Relaxed structures from a DFT study of W on Si's site at the Si core of the Frank partial of vacancy type in SiC (P63mc)

They can include metastable forms and reference structures, such as a clean host or a free molecule. Learned potentials proposed many of the starting structures, and made any amorphous part.

The defect in the dipole's cell (C360Si359W, charge -3, net moment 1 μB), relaxed in r2SCAN:
720
Lattice="15.9459 -19.0004 0.0069 16.0182 19.0004 0.1043 0 0 12.3107" pbc="T T T"
C 14.19 -6.489 0.043
Si 24.797 -8.013 0.069
C 19.474 -6.546 0.058
Si 15.977 -5.928 0.056
Si 21.231 -5.851 0.061
Si 26.506 -5.202 0.078
C 16.019 -4.059 0.083
C 21.235 -3.998 0.067
C 10.702 -3.712 0.059
Si 17.786 -3.434 0.082
Si 12.542 -3.337 0.088
C 17.85 -1.564 0.104
Si 16.119 -0.933 0.124
C 16.098 0.932 0.142
C 21.171 0.916 0.097
Si 19.485 1.544 0.118
C 8.985 2.868 0.113
C 14.282 3.414 0.14
C 19.476 3.418 0.112
Si 10.729 3.753 0.141
Si 21.257 3.938 0.11
Si 16.026 4.056 0.123
C 10.687 5.612 0.107
Si 7.121 5.755 0.063
C 21.279 5.818 0.098
C 16.006 5.932 0.104
Si 12.457 6.385 0.107
Si 17.773 6.564 0.096
C 7.131 7.661 0.062
C 12.467 8.263 0.091
C 17.767 8.459 0.083
Si 10.659 8.7 0.084
Si 15.992 9.079 0.085
C 10.662 10.58 0.07
C 12.678 -1.511 0.163
Si 10.972 -0.868 0.217
Si 14.373 1.552 0.174
C 11.031 0.92 0.274
Si 9.214 1.026 0.386
Si 6.354 0.228 1.225
C 7.996 -3.325 1.408
Si 4.459 -2.309 1.428
C 4.5 -0.36 1.358
C 16.803 -16.749 1.49
C 18.629 -14.196 1.526
C 13.258 -14.021 1.521
Si 15.047 -13.479 1.526
Si 20.412 -13.513 1.549
C 15.052 -11.562 1.547
C 9.73 -11.12 1.528
Si 13.288 -10.828 1.542
C 7.945 -8.403 1.508
Si 11.512 -8.155 1.542
C 6.165 -5.685 1.482
Si 7.968 -5.234 1.466
C 2.635 -2.906 1.46
W 24.06 -0.498 1.547
Si 0.808 0.325 1.454
C 6.353 2.288 1.481
Si 2.674 2.88 1.481
C 20.406 -11.583 1.573
Si 18.612 -10.991 1.562
C 18.599 -9.093 1.576
C 13.266 -8.933 1.555
C 23.924 -8.735 1.601
Si 16.83 -8.453 1.573
Si 22.12 -8.285 1.591
C 16.838 -6.566 1.592
C 22.116 -6.421 1.599
C 11.515 -6.271 1.555
Si 18.607 -5.93 1.599
Si 13.334 -5.834 1.584
Si 23.861 -5.652 1.601
C 18.634 -4.062 1.617
C 13.388 -3.984 1.623
C 23.824 -3.832 1.598
Si 15.175 -3.417 1.627
Si 20.392 -3.394 1.614
Si 9.813 -3.014 1.602
C 29.12 -2.923 1.601
Si 25.403 -2.749 1.595
C 20.47 -1.54 1.63
Si 18.718 -0.935 1.644
C 30.932 -0.301 1.588
Si 27.402 0.579 1.645
C 27.433 2.555 1.603
Si 29.229 3.051 1.606
Si 8.036 3.313 1.627
C 22.11 3.259 1.637
Si 23.887 3.709 1.62
C 8.032 5.225 1.614
C 23.937 5.589 1.621
C 13.368 5.848 1.649
C 18.637 5.926 1.637
Si 25.753 5.968 1.626
Si 9.777 6.109 1.638
Si 15.124 6.54 1.642
Si 20.423 6.48 1.631
C 9.798 7.993 1.624
Si 7.983 8.39 1.603
C 15.12 8.428 1.627
C 20.419 8.372 1.62
Si 23.995 8.698 1.62
Si 13.327 8.956 1.626
Si 18.659 9.065 1.62
C 13.316 10.855 1.612
C 18.644 10.968 1.608
Si 11.505 11.332 1.606
Si 22.203 11.4 1.606
Si 16.86 11.632 1.608
C 11.492 13.246 1.598
C 16.846 13.553 1.596
Si 13.216 14.108 1.599
Si 18.641 14.169 1.587
Si 14.98 16.761 1.586
C 15.26 -1.553 1.664
Si 13.538 -0.914 1.698
C 13.55 0.929 1.726
C 18.652 0.926 1.667
Si 22.128 1.343 1.662
Si 16.934 1.559 1.679
C 11.671 3.326 1.691
C 16.881 3.439 1.663
Si 13.404 3.995 1.676
Si 18.637 4.046 1.651
C 9.943 -1.18 1.786
Si 11.816 1.51 1.787
C 25.654 0.365 1.912
C 8.758 -0.071 2.037
C 7.282 -0.566 2.607
Si 7.179 -2.517 2.902
Si 3.575 0.304 2.932
C 14.076 -16.682 3.042
Si 15.894 -16.093 3.037
Si 8.846 -7.864 3.046
C 8.83 -5.96 3.022
Si 5.313 -4.956 3.014
C 5.348 -3.01 2.976
C 1.739 -0.325 2.98
C 3.598 2.238 3.01
Si 5.409 2.909 3.03
C 15.93 -14.166 3.061
Si 17.723 -13.552 3.07
Si 12.389 -13.304 3.064
C 17.724 -11.632 3.095
C 12.389 -11.386 3.079
Si 15.948 -10.966 3.091
Si 21.268 -10.875 3.119
Si 10.636 -10.586 3.069
C 15.937 -9.071 3.107
C 21.253 -8.989 3.124
C 10.6 -8.688 3.074
Si 14.177 -8.368 3.1
Si 19.474 -8.426 3.12
Si 24.797 -8.009 3.136
C 14.19 -6.489 3.121
C 19.476 -6.543 3.136
C 24.797 -6.142 3.133
Si 15.978 -5.928 3.134
Si 21.233 -5.845 3.139
Si 10.657 -5.578 3.093
Si 26.506 -5.193 3.129
C 10.702 -3.712 3.137
Si 22.978 -3.256 3.137
C 26.468 -3.263 3.119
Si 28.166 -2.305 3.139
C 5.39 4.875 3.08
Si 7.121 5.755 3.14
C 7.13 7.662 3.139
C 10.661 10.581 3.143
C 21.306 10.832 3.146
C 15.975 10.983 3.149
Si 14.174 11.565 3.148
Si 19.541 11.576 3.144
C 14.151 13.502 3.138
C 19.531 13.499 3.128
Si 15.931 14.191 3.134
C 15.915 16.117 3.123
Si 17.735 16.75 3.104
C 16.019 -4.06 3.162
C 21.239 -3.991 3.154
Si 17.787 -3.434 3.161
Si 12.542 -3.337 3.166
C 17.85 -1.565 3.185
C 12.678 -1.511 3.24
Si 16.119 -0.934 3.202
Si 21.312 -0.902 3.204
C 28.19 -0.257 3.179
Si 30.021 0.357 3.153
C 16.097 0.931 3.223
C 21.207 0.92 3.232
Si 19.51 1.543 3.208
C 8.985 2.869 3.19
C 24.725 3.045 3.163
Si 26.562 3.298 3.152
C 14.282 3.414 3.218
C 19.482 3.416 3.187
Si 10.728 3.753 3.219
Si 21.267 3.925 3.173
Si 16.026 4.056 3.201
C 26.613 5.234 3.163
C 10.687 5.612 3.184
C 21.282 5.811 3.162
C 16.006 5.932 3.182
Si 23.082 6.287 3.158
Si 12.456 6.385 3.184
Si 17.773 6.564 3.174
C 23.079 8.177 3.157
C 12.466 8.264 3.168
C 17.767 8.459 3.161
Si 10.659 8.702 3.16
Si 21.326 8.933 3.156
Si 15.992 9.08 3.162
C 23.07 -1.393 3.251
Si 10.972 -0.868 3.295
Si 24.551 1.196 3.317
Si 14.372 1.552 3.253
C 11.031 0.92 3.352
Si 9.214 1.026 3.464
Si 6.353 0.228 4.303
C 4.5 -0.36 4.436
Si 7.968 -5.234 4.543
C 7.996 -3.325 4.485
C 2.635 -2.906 4.538
Si 4.459 -2.31 4.506
Si 0.813 0.323 4.539
C 16.804 -16.75 4.57
C 18.629 -14.197 4.604
C 13.248 -14.035 4.599
Si 15.041 -13.487 4.603
Si 20.412 -13.513 4.627
C 15.049 -11.567 4.624
C 9.735 -11.11 4.606
Si 18.612 -10.991 4.64
Si 13.289 -10.826 4.62
C 13.266 -8.931 4.633
C 7.945 -8.401 4.584
Si 11.512 -8.155 4.618
C 11.514 -6.27 4.632
C 6.164 -5.685 4.559
C 6.353 2.288 4.559
Si 2.674 2.88 4.559
C 20.407 -11.583 4.65
C 18.599 -9.093 4.654
C 23.926 -8.735 4.674
Si 16.83 -8.454 4.651
Si 22.119 -8.292 4.667
C 16.838 -6.567 4.671
C 22.115 -6.43 4.676
Si 18.606 -5.932 4.677
Si 13.334 -5.834 4.662
Si 23.863 -5.683 4.672
C 18.63 -4.066 4.698
C 13.388 -3.985 4.7
C 23.835 -3.875 4.674
Si 15.174 -3.417 4.705
Si 20.384 -3.396 4.696
Si 9.812 -3.014 4.679
Si 25.478 -2.929 4.675
C 29.122 -2.929 4.678
C 15.258 -1.554 4.742
C 20.435 -1.548 4.733
Si 24.191 -1.06 4.716
Si 18.702 -0.934 4.732
C 30.946 -0.304 4.678
Si 27.229 0.522 4.708
C 18.654 0.927 4.746
Si 22.2 1.458 4.749
C 27.395 2.518 4.692
Si 29.205 3.023 4.689
Si 8.036 3.313 4.705
C 22.104 3.334 4.72
C 16.885 3.44 4.74
Si 23.893 3.758 4.703
Si 18.643 4.044 4.727
C 8.032 5.225 4.691
C 23.942 5.623 4.698
C 13.367 5.847 4.726
C 18.64 5.925 4.713
Si 25.761 5.982 4.703
Si 9.778 6.109 4.716
Si 15.124 6.54 4.719
Si 20.425 6.477 4.702
C 9.799 7.992 4.701
Si 7.984 8.389 4.679
C 15.12 8.428 4.704
C 20.42 8.371 4.694
Si 23.995 8.701 4.696
Si 13.327 8.955 4.703
Si 18.66 9.065 4.696
C 13.316 10.854 4.688
C 18.644 10.968 4.685
Si 11.505 11.329 4.677
Si 22.203 11.401 4.683
Si 16.86 11.631 4.686
C 11.49 13.245 4.664
C 16.845 13.553 4.674
Si 13.216 14.105 4.674
Si 18.641 14.169 4.664
Si 14.983 16.758 4.664
Si 13.537 -0.914 4.775
C 25.344 0.435 4.81
C 13.549 0.928 4.805
Si 16.937 1.56 4.758
C 11.671 3.326 4.768
Si 13.403 3.995 4.753
C 9.942 -1.18 4.863
Si 11.816 1.51 4.865
C 8.757 -0.071 5.114
C 7.282 -0.566 5.685
Si 7.179 -2.517 5.98
Si 3.576 0.303 6.012
C 14.064 -16.692 6.12
Si 15.886 -16.1 6.115
C 15.926 -14.171 6.138
Si 17.72 -13.555 6.147
Si 12.39 -13.302 6.141
Si 10.639 -10.581 6.147
Si 8.846 -7.863 6.123
C 8.829 -5.959 6.1
Si 5.313 -4.956 6.092
C 5.348 -3.01 6.054
C 1.74 -0.326 6.062
C 3.598 2.238 6.089
Si 5.409 2.909 6.108
C 17.723 -11.635 6.172
C 12.392 -11.384 6.156
Si 15.946 -10.968 6.168
Si 21.268 -10.877 6.197
C 15.936 -9.073 6.184
C 21.253 -8.992 6.202
C 10.6 -8.684 6.152
Si 14.177 -8.368 6.178
Si 19.474 -8.429 6.198
Si 24.799 -8.023 6.215
C 14.189 -6.49 6.199
C 19.477 -6.545 6.214
C 24.8 -6.159 6.211
Si 15.976 -5.929 6.212
Si 21.235 -5.855 6.217
Si 10.656 -5.578 6.171
Si 26.518 -5.234 6.215
C 16.016 -4.061 6.24
C 21.244 -3.999 6.23
C 10.701 -3.712 6.214
Si 17.783 -3.435 6.239
Si 12.54 -3.338 6.243
Si 22.987 -3.304 6.22
C 26.493 -3.313 6.216
Si 28.169 -2.32 6.219
C 23.133 -1.427 6.247
C 28.124 -0.274 6.229
Si 29.988 0.35 6.215
C 24.725 3.096 6.24
Si 26.553 3.31 6.232
C 5.39 4.875 6.158
C 26.617 5.247 6.241
Si 7.121 5.754 6.218
C 21.28 5.829 6.245
Si 23.082 6.303 6.236
C 7.131 7.661 6.216
C 23.079 8.188 6.235
C 12.468 8.262 6.246
C 17.768 8.459 6.238
Si 10.661 8.698 6.237
Si 21.325 8.937 6.232
Si 15.993 9.079 6.239
C 10.664 10.576 6.22
C 21.305 10.834 6.223
C 15.975 10.982 6.227
Si 14.174 11.562 6.225
Si 19.54 11.577 6.222
C 14.15 13.498 6.215
C 19.53 13.499 6.206
Si 15.93 14.189 6.212
C 15.915 16.115 6.202
Si 17.735 16.749 6.183
C 17.839 -1.566 6.267
C 12.676 -1.512 6.317
Si 16.112 -0.934 6.283
Si 21.336 -0.907 6.253
C 16.098 0.931 6.301
C 21.245 0.913 6.287
Si 24.469 1.247 6.265
Si 19.531 1.536 6.277
Si 14.372 1.552 6.331
C 8.985 2.869 6.268
C 14.282 3.414 6.295
C 19.488 3.414 6.265
Si 10.728 3.753 6.296
Si 21.263 3.951 6.255
Si 16.027 4.056 6.277
C 10.687 5.612 6.262
C 16.006 5.932 6.259
Si 12.457 6.384 6.262
Si 17.774 6.564 6.25
Si 10.97 -0.868 6.372
C 11.03 0.92 6.43
Si 9.213 1.026 6.541
Si 6.354 0.228 7.381
C 4.501 -0.36 7.514
C 16.798 -16.753 7.647
C 6.164 -5.685 7.637
Si 7.968 -5.234 7.621
C 7.996 -3.326 7.563
C 2.635 -2.907 7.616
Si 4.459 -2.31 7.584
Si 0.802 0.321 7.613
C 6.354 2.287 7.636
Si 2.671 2.878 7.637
C 18.627 -14.199 7.682
C 13.246 -14.037 7.677
Si 15.038 -13.49 7.682
Si 20.411 -13.514 7.705
C 15.048 -11.569 7.703
C 20.406 -11.585 7.728
C 9.736 -11.105 7.684
Si 18.611 -10.993 7.717
Si 13.289 -10.826 7.698
C 18.598 -9.095 7.732
C 13.266 -8.932 7.711
Si 16.829 -8.455 7.728
C 7.945 -8.398 7.663
Si 22.119 -8.297 7.745
Si 11.512 -8.154 7.697
C 16.838 -6.568 7.748
C 11.514 -6.27 7.711
Si 13.333 -5.835 7.74
C 30.922 -0.307 7.748
C 25.337 0.44 7.75
Si 18.64 14.169 7.742
Si 14.979 16.755 7.742
C 23.926 -8.741 7.754
C 22.116 -6.436 7.754
Si 18.607 -5.932 7.754
Si 23.868 -5.702 7.754
C 18.633 -4.065 7.773
C 13.386 -3.985 7.778
C 23.843 -3.894 7.755
Si 15.17 -3.417 7.782
Si 20.389 -3.399 7.77
Si 9.812 -3.015 7.757
Si 25.485 -2.951 7.756
C 29.121 -2.933 7.758
C 15.25 -1.554 7.819
C 20.462 -1.547 7.787
Si 24.21 -1.071 7.751
Si 18.713 -0.936 7.799
Si 27.214 0.518 7.758
C 18.667 0.926 7.817
Si 22.24 1.464 7.82
Si 16.943 1.56 7.831
C 27.389 2.52 7.768
Si 29.198 3.021 7.766
Si 8.036 3.313 7.782
C 11.67 3.326 7.846
C 22.106 3.339 7.795
C 16.885 3.439 7.816
Si 23.89 3.78 7.772
Si 13.403 3.995 7.831
Si 18.642 4.044 7.801
C 8.032 5.224 7.769
C 23.94 5.639 7.776
C 13.368 5.847 7.803
C 18.639 5.926 7.79
Si 25.761 5.989 7.78
Si 9.778 6.108 7.794
Si 15.126 6.539 7.796
Si 20.421 6.49 7.78
C 9.8 7.991 7.779
Si 7.985 8.385 7.758
C 15.122 8.426 7.782
C 20.418 8.379 7.773
Si 23.996 8.706 7.774
Si 13.33 8.951 7.781
Si 18.658 9.068 7.774
C 13.319 10.849 7.767
C 18.643 10.969 7.763
Si 11.509 11.317 7.759
Si 22.202 11.401 7.761
Si 16.859 11.632 7.764
C 11.496 13.227 7.75
C 16.844 13.553 7.752
Si 13.217 14.099 7.754
C 9.942 -1.18 7.942
Si 13.532 -0.914 7.853
C 13.546 0.928 7.88
Si 11.814 1.511 7.942
C 8.757 -0.071 8.192
C 7.282 -0.566 8.763
C 5.348 -3.01 9.132
Si 7.179 -2.517 9.058
C 1.737 -0.327 9.135
Si 3.575 0.303 9.087
C 14.059 -16.694 9.196
Si 15.883 -16.101 9.192
C 15.924 -14.172 9.217
Si 17.719 -13.556 9.225
Si 12.388 -13.304 9.219
C 12.39 -11.386 9.234
Si 15.945 -10.969 9.246
Si 10.638 -10.581 9.226
C 10.6 -8.685 9.232
Si 8.845 -7.863 9.202
C 8.829 -5.96 9.179
Si 10.656 -5.578 9.249
Si 5.313 -4.956 9.17
Si 24.487 1.24 9.208
C 3.597 2.237 9.165
Si 5.409 2.909 9.185
C 5.389 4.875 9.236
C 17.722 -11.635 9.25
Si 21.268 -10.878 9.275
C 15.935 -9.074 9.262
C 21.253 -8.994 9.28
Si 14.176 -8.368 9.256
Si 19.474 -8.43 9.275
Si 24.8 -8.029 9.296
C 14.189 -6.49 9.276
C 19.476 -6.546 9.291
C 24.802 -6.168 9.293
Si 15.976 -5.929 9.289
Si 21.235 -5.858 9.294
Si 26.519 -5.243 9.298
C 16.016 -4.061 9.315
C 21.242 -4.002 9.304
C 10.701 -3.712 9.292
Si 17.782 -3.435 9.314
Si 12.54 -3.338 9.321
Si 22.987 -3.313 9.291
C 26.495 -3.324 9.292
Si 28.164 -2.323 9.297
C 17.837 -1.566 9.33
C 23.13 -1.432 9.258
Si 21.335 -0.911 9.322
C 28.098 -0.274 9.302
Si 29.976 0.35 9.291
C 21.25 0.913 9.349
C 8.985 2.869 9.346
C 24.716 3.089 9.306
Si 26.549 3.309 9.308
C 19.483 3.416 9.34
Si 21.252 3.965 9.324
C 26.613 5.244 9.318
C 10.688 5.612 9.34
Si 7.121 5.754 9.296
C 21.276 5.838 9.319
C 16.007 5.932 9.337
Si 23.078 6.31 9.313
Si 12.458 6.383 9.34
Si 17.774 6.564 9.328
C 7.131 7.661 9.295
C 23.078 8.192 9.313
C 12.469 8.261 9.324
C 17.768 8.459 9.316
Si 10.662 8.696 9.317
Si 21.323 8.938 9.312
Si 15.993 9.079 9.318
C 10.666 10.574 9.302
C 21.304 10.834 9.302
C 15.975 10.982 9.305
Si 14.173 11.562 9.305
Si 19.54 11.577 9.3
C 14.149 13.499 9.296
C 19.53 13.499 9.284
Si 15.93 14.189 9.29
C 15.913 16.115 9.28
Si 17.734 16.749 9.26
C 12.676 -1.511 9.396
Si 16.11 -0.933 9.353
C 16.094 0.931 9.371
Si 19.526 1.539 9.352
Si 14.371 1.552 9.405
C 14.282 3.414 9.372
Si 10.728 3.753 9.374
Si 16.027 4.056 9.354
Si 10.97 -0.868 9.451
C 11.03 0.921 9.508
Si 9.213 1.026 9.619
Si 6.353 0.228 10.458
C 7.996 -3.325 10.641
C 4.5 -0.36 10.591
C 16.802 -16.752 10.722
C 7.944 -8.401 10.742
C 6.164 -5.685 10.715
Si 7.968 -5.234 10.7
C 2.635 -2.906 10.694
Si 4.459 -2.31 10.662
Si 0.805 0.323 10.686
C 6.353 2.287 10.714
Si 2.673 2.878 10.713
C 18.628 -14.198 10.759
C 13.243 -14.04 10.755
Si 15.037 -13.49 10.76
Si 20.412 -13.514 10.782
C 15.047 -11.569 10.781
C 20.406 -11.584 10.806
C 9.734 -11.111 10.762
Si 18.612 -10.992 10.794
Si 13.287 -10.828 10.777
C 18.598 -9.095 10.809
C 13.265 -8.933 10.79
C 23.926 -8.738 10.836
Si 16.829 -8.454 10.805
Si 22.119 -8.296 10.824
Si 11.512 -8.155 10.776
C 16.837 -6.568 10.825
C 22.114 -6.435 10.832
C 11.514 -6.271 10.789
Si 18.605 -5.933 10.831
Si 13.334 -5.834 10.817
Si 23.865 -5.7 10.833
C 18.629 -4.067 10.847
C 23.84 -3.898 10.829
Si 20.382 -3.399 10.843
Si 9.812 -3.014 10.835
Si 25.485 -2.959 10.831
C 29.117 -2.926 10.838
C 20.431 -1.55 10.839
Si 24.19 -1.111 10.776
C 30.929 -0.305 10.817
C 25.29 0.424 10.758
Si 27.194 0.523 10.836
C 27.381 2.51 10.841
Si 29.196 3.018 10.843
Si 23.875 3.773 10.839
C 8.032 5.224 10.847
C 23.936 5.631 10.849
Si 7.985 8.388 10.837
C 13.316 10.852 10.846
C 18.643 10.968 10.841
Si 11.506 11.325 10.844
Si 22.203 11.401 10.84
Si 16.86 11.631 10.842
C 11.489 13.24 10.841
C 16.845 13.553 10.83
Si 13.214 14.104 10.835
Si 18.64 14.169 10.82
Si 14.978 16.758 10.82
C 13.387 -3.985 10.856
Si 15.173 -3.417 10.86
C 15.258 -1.553 10.897
Si 13.537 -0.914 10.931
Si 18.698 -0.934 10.865
C 18.647 0.929 10.884
Si 22.126 1.497 10.908
Si 16.931 1.561 10.903
Si 8.036 3.313 10.86
C 11.671 3.326 10.924
C 16.882 3.44 10.894
C 22.079 3.361 10.863
Si 13.404 3.995 10.909
Si 18.64 4.046 10.881
C 13.368 5.847 10.882
C 18.639 5.926 10.869
Si 25.756 5.982 10.858
Si 9.778 6.108 10.872
Si 15.125 6.539 10.874
Si 20.423 6.481 10.864
C 9.8 7.991 10.857
C 15.121 8.427 10.86
C 20.42 8.374 10.854
Si 23.995 8.701 10.855
Si 13.328 8.953 10.859
Si 18.659 9.066 10.853
C 9.942 -1.18 11.02
C 13.549 0.929 10.958
Si 11.816 1.51 11.02
C 8.757 -0.071 11.27
C 7.282 -0.565 11.84
Si 7.179 -2.517 12.135
Si 24.248 1.26 12.076
Si 5.313 -4.956 12.247
C 5.348 -3.01 12.209
C 23.06 -1.445 12.221
C 1.738 -0.325 12.212
Si 3.574 0.303 12.164
C 3.598 2.238 12.242
C 14.073 -16.684 12.27
Si 15.892 -16.096 12.267
C 15.929 -14.167 12.293
Si 17.722 -13.553 12.301
Si 12.382 -13.311 12.297
C 17.724 -11.633 12.327
C 12.385 -11.391 12.311
Si 15.947 -10.966 12.322
Si 10.635 -10.586 12.304
C 15.936 -9.072 12.339
C 10.599 -8.688 12.309
Si 14.177 -8.368 12.333
Si 8.846 -7.864 12.28
C 8.83 -5.96 12.256
Si 10.657 -5.578 12.327
Si 5.409 2.909 12.262
C 5.39 4.875 12.313
Si 17.734 16.75 12.337
Si 21.268 -10.875 12.353
C 21.253 -8.99 12.359
Si 19.474 -8.428 12.353
C 24.796 -6.147 12.379
Si 22.977 -3.283 12.36
C 26.47 -3.275 12.389
Si 28.156 -2.311 12.38
Si 21.311 -0.907 12.368
C 28.134 -0.25 12.371
Si 30 0.359 12.357
C 24.696 3.043 12.369
Si 26.542 3.282 12.382
C 26.603 5.223 12.395
Si 23.081 6.289 12.398
C 23.079 8.178 12.393
Si 21.325 8.933 12.391
C 21.305 10.832 12.38
C 15.974 10.982 12.383
Si 14.174 11.564 12.382
Si 19.541 11.576 12.378
C 14.15 13.501 12.373
C 19.531 13.499 12.361
Si 15.93 14.191 12.367
C 15.914 16.117 12.356
